Calculations on Zr2NiP (P21/m, monoclinic) (+2.4% biaxial (001) strain at constant perpendicular cell length) with DFT (PBE) yield a mean density of states in a window of roughly ±0.2 eV centred on EF of 0.802 states/eV per atom, a total energy per atom referenced to zero strain of 20.82 meV/atom and a direction-averaged in-plane stress σip (positive for tension) of 7.823 GPa.

With DFT (PBE), we obtain for C49 zirconium disilicide (+3.6% biaxial (001) strain at constant perpendicular cell length) a mean density of states in a window of roughly ±0.2 eV centred on EF of 0.287 states/eV per atom, a total energy per atom referenced to zero strain of 36.15 meV/atom and a direction-averaged in-plane stress σip (positive for tension) of 8.734 GPa.

With DFT-LDA, we obtain for HfZrN2 (P-6m2, hexagonal) (ε_biax = +2.4% in the (0001) plane) a mean density of states in a window of roughly ±0.2 eV centred on EF of 0.253 states/eV per atom, a total energy per atom referenced to zero strain of 25.45 meV/atom and a direction-averaged in-plane stress σip (positive for tension) of 14.55 GPa.

With DFT-LDA, we obtain for La2TiRuO6 (P4/mmm, tetragonal) a mean density of states in a window of roughly ±0.2 eV centred on EF of 0.267 states/eV per atom.

Calculations on FePSe3 (R-3, rhombohedral) (ε_biax = -0.5% in the (0001) plane) with PBE+D3(BJ) (remark: doubtful) yield a mean density of states in a window of roughly ±0.2 eV centred on EF of 0.503 states/eV per atom, a total energy per atom referenced to zero strain of 0.212 meV/atom and a direction-averaged in-plane stress σip (positive for tension) of -0.704 GPa.

Calculations on TaWO4 (I-4m2) with DFT (PBEsol) yield a mean density of states in a window of roughly ±0.2 eV centred on EF of 0.224 states/eV per atom, a GH of 112.6 GPa, an aggregate Young's modulus Y (VRH) of 289.5 GPa, a stiffness matrix element C11 of 781.1 GPa, a stiffness matrix element C12 of 99.54 GPa and a stiffness matrix element C13 of 34.01 GPa.

Calculations on WReS2Te2 (P-6m2) (at 1 GPa) with r2SCAN+rVV10 yield a mean density of states in a window of roughly ±0.2 eV centred on EF of 0.302 states/eV per atom.

Calculations on CoAgAl (I4mm) with MS2 yield a mean density of states in a window of roughly ±0.2 eV centred on EF of 0.439 states/eV per atom and an average Fermi velocity of 4.656 10⁵ m/s.

With WC, we obtain for Li2NF (P-6m2, hexagonal) (under an applied pressure of 5 GPa) a mean density of states in a window of roughly ±0.2 eV centred on EF of 0.101 states/eV per atom.

With r2SCAN+D3(BJ), we obtain for Pb4C3Ge (P-4m2) (-1% biaxial strain in the (001) plane) a mean density of states in a window of roughly ±0.2 eV centred on EF of 0.157 states/eV per atom.

Calculations on B2 ErZn (Pm-3m, cubic) (-1% [110] uniaxial strain) with DFT (PBEsol) yield a mean density of states in a window of roughly ±0.2 eV centred on EF of 2.336 states/eV per atom, an average Fermi velocity of 1.236 10⁵ m/s, a spin polarization ratio near the Fermi energy of -74.93 %, a largest single-site spin moment (m_max) of 2.437 μ_B, a total energy per atom referenced to zero strain of 0.647 meV/atom and an applied uniaxial stress (σ > 0 for tension) of -0.895 GPa.

Calculations on Zr2VRu3Si3 (Amm2, orthorhombic) (sheared by +1.8% between the [100] and [010] axes) with RPBE yield a mean density of states in a window of roughly ±0.2 eV centred on EF of 0.616 states/eV per atom, a spin polarization ratio near the Fermi energy of 24.51 % and a largest single-site spin moment (m_max) of 1.091 μ_B.

Calculations on SnGe2Si5 (P3m1, trigonal) with DFT (PBEsol) yield a mean density of states in a window of roughly ±0.2 eV centred on EF of 0.129 states/eV per atom.

With DFT (PBEsol), we obtain for ZrTiSi2 (Pmmm, orthorhombic) (under an applied pressure of 12 GPa) a mean density of states in a window of roughly ±0.2 eV centred on EF of 0.481 states/eV per atom and an average Fermi velocity of 5.219 10⁵ m/s.

With DFT (PBEsol), we obtain for NaMoO3 (Pm-3m) (remark: doubtful) a mean density of states in a window of roughly ±0.2 eV centred on EF of 0.209 states/eV per atom and a structural energy difference relative to the R-3c form of 7.23 meV/atom.

Calculations on Zr3C2 (P63/mmc) (at 4 GPa) with DFT (PBE) yield a mean density of states in a window of roughly ±0.2 eV centred on EF of 0.216 states/eV per atom.

Calculations on Sc5N4P (C2/m, monoclinic) (uniaxial strain ∥ [010]: -1.5%, transverse dimensions constant) with LDA (VWN) yield a mean density of states in a window of roughly ±0.2 eV centred on EF of 0.085 states/eV per atom.

With SCAN, we obtain for NiAs-type PtSn (+2% [1-100] uniaxial strain) a mean density of states in a window of roughly ±0.2 eV centred on EF of 0.338 states/eV per atom and an average Fermi velocity of 10.46 10⁵ m/s.

With r2SCAN meta-GGA, we obtain for B2 ScRu (Pm-3m) (+1.5% biaxial strain in the (001) plane) a mean density of states in a window of roughly ±0.2 eV centred on EF of 0.846 states/eV per atom, an average Fermi velocity of 5.503 10⁵ m/s, a total energy per atom referenced to zero strain of 5.901 meV/atom and a direction-averaged in-plane stress σip (positive for tension) of 4.173 GPa.

With DFT (PBE), we obtain for hcp Li (P63/mmc) (+2% uniaxial strain along [11-20], other dimensions held) a mean density of states in a window of roughly ±0.2 eV centred on EF of 0.496 states/eV per atom, an average Fermi velocity of 7.618 10⁵ m/s, a total energy per atom referenced to zero strain of 0.351 meV/atom and an applied uniaxial stress (σ > 0 for tension) of 0.353 GPa.

Calculations on chromium(II) bromide (P-3m1, trigonal) (under an applied pressure of 3 GPa) with DFT-LDA yield a mean density of states in a window of roughly ±0.2 eV centred on EF of 0.970 states/eV per atom, an average Fermi velocity of 2.019 10⁵ m/s, a spin polarization ratio near the Fermi energy of 100 % and a largest single-site spin moment (m_max) of 3.998 μ_B.

With r2SCAN meta-GGA, we obtain for CV2 (P-3m1, trigonal) a mean density of states in a window of roughly ±0.2 eV centred on EF of 0.412 states/eV per atom and an average Fermi velocity of 2.324 10⁵ m/s.

With DFT (PBE), we obtain for CoNiB (Ima2, orthorhombic) a mean density of states in a window of roughly ±0.2 eV centred on EF of 1.070 states/eV per atom, a spin polarization ratio near the Fermi energy of -40.11 % and a largest single-site spin moment (m_max) of 0.487 μ_B.

With WC, we obtain for CsCl-type cobalt monosilicide a mean density of states in a window of roughly ±0.2 eV centred on EF of 0.902 states/eV per atom, a spin polarization ratio near the Fermi energy of -51.97 %, a largest single-site spin moment (m_max) of 0.466 μ_B and a structural energy difference relative to the P213 form of 211.5 meV/atom.

With r2SCAN+rVV10, we obtain for SnSeTe (P63mc, hexagonal) (fixed MoSeTe cell) a mean density of states in a window of roughly ±0.2 eV centred on EF of 0.576 states/eV per atom.

With DFT (PBE), we obtain for moncheite (platinum ditelluride) a mean density of states in a window of roughly ±0.2 eV centred on EF of 0.420 states/eV per atom and an average Fermi velocity of 5.959 10⁵ m/s.

Calculations on GeSi4C4Sn (P3m1, trigonal) (ε_biax = +1.6% in the (11-20) plane) with DFT-LDA yield a mean density of states in a window of roughly ±0.2 eV centred on EF of 0.152 states/eV per atom.

With r2SCAN meta-GGA, we obtain for TaNiIn2 (I4/mmm) a mean density of states in a window of roughly ±0.2 eV centred on EF of 1.225 states/eV per atom and an average Fermi velocity of 2.177 10⁵ m/s.

Calculations on KSnAs (P63/mmc, hexagonal) (fixed KZnAs cell) with revPBE (remark: doubtful) yield a mean density of states in a window of roughly ±0.2 eV centred on EF of 0.546 states/eV per atom.

Calculations on Mn2NiHgAl4 (Pmmm, orthorhombic) (fixed Mn2NiZnAl4 cell) with r2SCAN meta-GGA yield a mean density of states in a window of roughly ±0.2 eV centred on EF of 0.411 states/eV per atom, a spin polarization ratio near the Fermi energy of -9.84 % and a largest single-site spin moment (m_max) of 2.964 μ_B.

With DFT (PBEsol), we obtain for MnFePt6 (P4/mmm, tetragonal) (ε_biax = -0.8% in the (100) plane) a mean density of states in a window of roughly ±0.2 eV centred on EF of 0.840 states/eV per atom, a spin polarization ratio near the Fermi energy of -0.61 %, a largest single-site spin moment (m_max) of 3.721 μ_B, a total energy per atom referenced to zero strain of 2.123 meV/atom and a direction-averaged in-plane stress σip (positive for tension) of -2.845 GPa.

With PBE+D3(BJ), we obtain for ReSSe (P63mc, hexagonal) a mean density of states in a window of roughly ±0.2 eV centred on EF of 0.714 states/eV per atom, a GH of 36.43 GPa, an aggregate Young's modulus Y (VRH) of 90.00 GPa, a stiffness matrix element C11 of 151.9 GPa, a stiffness matrix element C12 of 6.67 GPa and a stiffness matrix element C13 of 36.29 GPa.